PBE predicts that Na3Cl2I (P-3m1) has a calculated bandgap energy of 2.98 eV.
PBE gives W3MoSi8 (Cmmm) an average DOS within approximately ±0.4 eV of the Fermi level of 0.135 states/eV per atom.
PBEsol gives the (001) surface plane of HNb (No. 139) (d_slab = 11.8 Å) a surface energy γ of 2.76 J/m^2.
HSE06@PBE gives the (010) surface plane of Nb₂O₅ (No. 59) (d_slab = 6.4 Å) a CBM depth below vacuum of 3.26 eV. As measured, Nb2O5 (phase not stated) has an electron affinity of 4.25 eV (from conduction band minimum versus vacuum).